According to DFT-r2SCAN, hexagonal ruthenium metal (P6_3/mmc) (in shear on (11-20) along [0001], other stresses relaxed) (remark: past the first instability in r2SCAN) has a minimum Ru–Ru distance at maximum stress among atoms that are neighbors in the unstrained crystal of 2.52 Å and a maximum Ru-Ru distance at maximum stress among pairs that are neighbors at zero strain of 2.90 Å.